Relaxed structures from a DFT study of WO adsorbed on Si-terminated tetragonal WSi2(112) precovered with 16.9 Si per nm²

They can include metastable forms and reference structures, such as a clean host or a free molecule. Learned potentials proposed many of the starting structures, and made any amorphous part.

A slab (OSi81W25), relaxed in rev-vdW-DF2 with the first 48 atoms held:
107
Lattice="12.8777 0 0 -3.2607 9.6582 0 0 0 25" pbc="T T F"
Si 3.079 3.092 6
Si 9.518 3.092 6
Si -0.154 6.311 6
Si 6.285 6.311 6
Si 3.051 9.531 6
Si 9.49 9.531 6
Si 5.51 2.3 6.67
Si 11.949 2.3 6.67
Si 2.276 5.519 6.67
Si 8.715 5.519 6.67
Si -0.957 8.739 6.67
Si 5.482 8.739 6.67
W 1.479 1.485 7.322
W 7.918 1.485 7.322
W 4.685 4.705 7.322
W 11.124 4.705 7.322
W 1.451 7.924 7.322
W 7.89 7.924 7.322
Si 3.887 0.671 7.973
Si 10.326 0.671 7.973
Si 0.654 3.89 7.973
Si 7.093 3.89 7.973
Si 3.86 7.109 7.973
Si 10.299 7.109 7.973
Si 3.085 3.098 8.643
Si 9.524 3.098 8.643
Si -0.148 6.317 8.643
Si 6.29 6.317 8.643
Si 3.057 9.537 8.643
Si 9.496 9.537 8.643
W 5.493 2.283 9.294
W 11.932 2.283 9.294
W 2.26 5.503 9.294
W 8.699 5.503 9.294
W -0.973 8.722 9.294
W 5.465 8.722 9.294
Si 1.462 1.468 9.946
Si 7.901 1.468 9.946
Si 4.668 4.688 9.946
Si 11.107 4.688 9.946
Si 1.435 7.907 9.946
Si 7.874 7.907 9.946
Si 3.893 0.676 10.616
Si 10.332 0.676 10.616
Si 0.66 3.896 10.616
Si 7.099 3.896 10.616
Si 3.866 7.115 10.616
Si 10.304 7.115 10.616
W 3.07 3.111 11.314
W -0.167 6.299 11.28
W 6.29 6.321 11.277
W 3.035 9.516 11.295
W 9.469 9.532 11.295
W 9.552 3.07 11.369
Si 11.953 2.291 11.936
Si 2.27 5.51 11.912
Si 8.723 5.476 11.913
Si 5.47 8.743 11.906
Si -1.001 8.759 11.903
Si 5.511 2.254 12.013
Si 4.688 4.739 12.499
Si 11.137 4.695 12.58
Si 1.424 7.921 12.612
Si 7.906 7.91 12.617
Si 1.448 1.494 12.694
Si 7.855 1.46 12.76
W 3.816 0.666 13.206
W 7.137 3.915 13.188
W 10.326 7.109 13.237
W 3.861 7.176 13.206
W 10.361 0.596 13.321
W 0.717 3.939 13.314
Si -0.236 6.252 13.825
Si 6.169 6.267 13.836
Si 3.265 3.108 13.859
Si 2.915 9.511 13.888
Si 9.545 9.609 13.852
Si 9.651 3.019 14.001
Si 8.347 5.843 14.473
Si -0.763 2.268 14.622
Si 2.089 6.119 14.582
Si -0.466 8.482 14.605
Si 5.093 9.208 14.581
Si 5.332 3.985 14.97
Si 2.868 1.273 15.53
Si 10.521 5.885 15.532
Si 7.619 8.66 15.532
Si 7.864 3.206 15.579
Si 4.501 6.304 15.591
Si -0.236 4.747 15.728
Si 9.934 8.173 15.807
Si 5.04 0.523 15.905
Si 1.805 3.373 15.852
Si 10.056 1.134 15.961
W 10.581 3.498 16.421
Si 8.564 5.122 16.81
Si 1.299 6.226 16.849
Si 0.447 8.417 16.848
Si 0.026 1.98 16.917
Si 6.009 7.483 16.971
Si 4.981 9.647 16.979
Si 6.625 1.8 17.072
Si 3.24 4.867 17.061
Si -1.68 9.654 17.109
Si 5.566 3.986 17.417
O 11.764 2.755 17.881
Si 6.913 5.748 18.456

A slab (OSi81W25), relaxed in rev-vdW-DF2 with the first 48 atoms held:
107
Lattice="12.8777 0 0 -3.2607 9.6582 0 0 0 25" pbc="T T F"
Si 3.079 3.092 6
Si 9.518 3.092 6
Si -0.154 6.311 6
Si 6.285 6.311 6
Si 3.051 9.531 6
Si 9.49 9.531 6
Si 5.51 2.3 6.67
Si 11.949 2.3 6.67
Si 2.276 5.519 6.67
Si 8.715 5.519 6.67
Si -0.957 8.739 6.67
Si 5.482 8.739 6.67
W 1.479 1.485 7.322
W 7.918 1.485 7.322
W 4.685 4.705 7.322
W 11.124 4.705 7.322
W 1.451 7.924 7.322
W 7.89 7.924 7.322
Si 3.887 0.671 7.973
Si 10.326 0.671 7.973
Si 0.654 3.89 7.973
Si 7.093 3.89 7.973
Si 3.86 7.109 7.973
Si 10.299 7.109 7.973
Si 3.085 3.098 8.643
Si 9.524 3.098 8.643
Si -0.148 6.317 8.643
Si 6.29 6.317 8.643
Si 3.057 9.537 8.643
Si 9.496 9.537 8.643
W 5.493 2.283 9.294
W 11.932 2.283 9.294
W 2.26 5.503 9.294
W 8.699 5.503 9.294
W -0.973 8.722 9.294
W 5.465 8.722 9.294
Si 1.462 1.468 9.946
Si 7.901 1.468 9.946
Si 4.668 4.688 9.946
Si 11.107 4.688 9.946
Si 1.435 7.907 9.946
Si 7.874 7.907 9.946
Si 3.893 0.676 10.616
Si 10.332 0.676 10.616
Si 0.66 3.896 10.616
Si 7.099 3.896 10.616
Si 3.866 7.115 10.616
Si 10.304 7.115 10.616
W 3.083 3.104 11.297
W 9.529 3.072 11.323
W -0.174 6.309 11.301
W 6.292 6.313 11.293
W 3.037 9.522 11.289
W 9.471 9.525 11.291
Si 11.929 2.27 11.921
Si 2.273 5.508 11.928
Si 8.705 5.482 11.924
Si 5.466 8.742 11.917
Si -0.993 8.752 11.912
Si 5.505 2.265 12.027
Si 11.139 4.681 12.421
Si 4.678 4.751 12.534
Si 1.447 1.496 12.627
Si 1.439 7.946 12.629
Si 7.898 7.902 12.611
Si 7.831 1.436 12.786
W 3.786 0.684 13.222
W 0.663 3.936 13.242
W 3.851 7.164 13.226
W 10.366 0.621 13.332
W 7.191 3.916 13.276
W 10.361 7.076 13.312
Si 3.223 3.137 13.832
Si -0.089 6.362 13.825
Si 9.535 9.462 13.847
Si 9.565 3.004 13.945
Si 6.217 6.296 13.872
Si 2.882 9.51 13.898
Si -0.447 2.037 14.541
Si 8.456 5.859 14.516
Si 5.073 9.19 14.583
Si 2.082 5.951 14.656
Si -0.638 8.57 14.704
Si 11.205 4.762 14.78
Si 5.326 4.002 15.006
Si 2.683 1.353 15.537
Si 7.588 8.771 15.515
Si 4.481 6.308 15.601
Si 7.846 3.302 15.754
Si 1.521 3.514 15.755
Si 9.787 7.812 15.846
Si 4.883 0.575 15.867
Si 10.073 1.283 16.046
Si 8.837 5.703 16.827
Si 8.22 0.08 16.939
Si -0.541 1.986 16.933
Si -0.492 4.649 16.915
Si 1.215 6.29 16.938
Si 0.411 8.472 16.915
Si 6.525 1.776 17.044
Si 3.158 4.876 17.006
Si 5.924 7.583 16.959
Si -1.771 9.494 17.013
W 10.171 3.556 17.165
Si 5.526 3.953 17.427
Si 6.913 5.81 18.269
O 9.713 3.243 18.788

A slab (OSi81W25), relaxed in rev-vdW-DF2 with the first 48 atoms held:
107
Lattice="12.8777 0 0 -3.2607 9.6582 0 0 0 25" pbc="T T F"
Si 3.079 3.092 6
Si 9.518 3.092 6
Si -0.154 6.311 6
Si 6.285 6.311 6
Si 3.051 9.531 6
Si 9.49 9.531 6
Si 5.51 2.3 6.67
Si 11.949 2.3 6.67
Si 2.276 5.519 6.67
Si 8.715 5.519 6.67
Si -0.957 8.739 6.67
Si 5.482 8.739 6.67
W 1.479 1.485 7.322
W 7.918 1.485 7.322
W 4.685 4.705 7.322
W 11.124 4.705 7.322
W 1.451 7.924 7.322
W 7.89 7.924 7.322
Si 3.887 0.671 7.973
Si 10.326 0.671 7.973
Si 0.654 3.89 7.973
Si 7.093 3.89 7.973
Si 3.86 7.109 7.973
Si 10.299 7.109 7.973
Si 3.085 3.098 8.643
Si 9.524 3.098 8.643
Si -0.148 6.317 8.643
Si 6.29 6.317 8.643
Si 3.057 9.537 8.643
Si 9.496 9.537 8.643
W 5.493 2.283 9.294
W 11.932 2.283 9.294
W 2.26 5.503 9.294
W 8.699 5.503 9.294
W -0.973 8.722 9.294
W 5.465 8.722 9.294
Si 1.462 1.468 9.946
Si 7.901 1.468 9.946
Si 4.668 4.688 9.946
Si 11.107 4.688 9.946
Si 1.435 7.907 9.946
Si 7.874 7.907 9.946
Si 3.893 0.676 10.616
Si 10.332 0.676 10.616
Si 0.66 3.896 10.616
Si 7.099 3.896 10.616
Si 3.866 7.115 10.616
Si 10.304 7.115 10.616
W 3.096 3.097 11.313
W 9.526 3.073 11.3
W -0.168 6.313 11.306
W 6.295 6.319 11.323
W 3.033 9.529 11.295
W 9.469 9.525 11.264
Si 11.92 2.291 11.913
Si 2.273 5.506 11.944
Si 8.711 5.491 11.928
Si -0.987 8.739 11.898
Si 5.452 8.747 11.923
Si 5.512 2.266 12.043
Si 11.117 4.721 12.475
Si 4.676 4.763 12.547
Si 7.91 7.912 12.54
Si 1.45 1.484 12.622
Si 1.417 7.901 12.659
Si 7.825 1.454 12.767
W 0.673 3.915 13.185
W 10.303 7.146 13.214
W 3.846 7.17 13.218
W 3.769 0.649 13.26
W 10.351 0.609 13.328
W 7.231 3.94 13.293
Si 9.507 9.515 13.764
Si 9.614 3.026 13.88
Si 3.32 3.091 13.86
Si -0.161 6.228 13.927
Si 6.266 6.269 13.927
Si 2.816 9.487 13.936
Si -0.365 2.002 14.531
Si 8.763 5.733 14.608
Si -0.749 8.53 14.626
Si 5.01 9.253 14.6
Si 2.076 6.021 14.655
Si -1.341 4.199 14.881
Si 5.354 4.011 15.051
Si 7.309 8.201 15.131
Si 2.713 1.385 15.618
Si 4.47 6.329 15.594
Si 7.927 3.082 15.739
Si 1.727 3.658 15.664
Si 9.581 8.206 15.789
Si 9.881 1.461 15.89
Si 4.746 0.269 16.003
W -1.682 6.354 15.992
Si 12 2.015 16.862
Si 8.629 5.118 16.902
Si 8.279 0.077 16.975
Si 1 0.362 16.963
Si 6.428 1.68 16.999
Si 1.08 6.314 16.962
Si 5.894 7.53 17.009
Si -0.177 4.282 17.075
Si 3.213 4.939 17.055
Si -0.208 8.275 17.082
Si 5.44 3.853 17.463
O 10.17 5.397 17.475
Si 6.81 5.692 18.288
